According to r²SCAN, the V-W-Al compound VWAl in P3m1, trigonal has a d<sub>NN</sub>(V–W) of 2.61 angstrom and a d<sub>NN</sub>(V–Al) of 2.68 angstrom.

At the r²SCAN level, Pr<sub>3</sub>Sb<sub>5</sub>O<sub>12</sub> in I-43m, cubic shows a d<sub>NN</sub>(Sb–O) of 1.96 angstrom and a d<sub>NN</sub>(Pr–O) of 2.36 angstrom.

At the r²SCAN level, the Y-Pt-Au-Zn compound YPtAuZn in R3m, rhombohedral shows a d<sub>NN</sub>(Pt–Zn) of 2.59 angstrom, a d<sub>NN</sub>(Au–Zn) of 2.75 angstrom and a d<sub>NN</sub>(Y–Pt) of 2.96 angstrom.

According to r²SCAN, the magnesium cobalt silicide MgCoSi<sub>2</sub> in Cmcm, orthorhombic has a d<sub>NN</sub>(Co–Si) of 2.33 angstrom and a d<sub>NN</sub>(Mg–Co) of 2.48 angstrom.

At the r²SCAN level, the Sc-Co-Ru compound Sc<sub>12</sub>Co<sub>6</sub>Ru in Im-3, cubic shows a Co–Co nearest-neighbor distance of 2.16 angstrom, a d<sub>NN</sub>(Sc–Co) of 2.50 angstrom and a d<sub>NN</sub>(Sc–Ru) of 3.08 angstrom.

At the r²SCAN level, MgFe22B6 in Fm-3m shows a d<sub>NN</sub>(Fe–B) of 2.13 angstrom, a Fe–Fe nearest-neighbor distance of 2.34 angstrom and a d<sub>NN</sub>(Mg–Fe) of 2.62 angstrom.

At the r²SCAN level, CuCl in Fm-3m shows a d<sub>NN</sub>(Cu–Cl) of 2.54 angstrom.

According to r²SCAN, the Mg-Pd-In compound MgPd<sub>6</sub>In<sub>5</sub> in Cmmm, orthorhombic has a d<sub>NN</sub>(Pd–In) of 2.78 angstrom and a d<sub>NN</sub>(Mg–Pd) of 2.81 angstrom.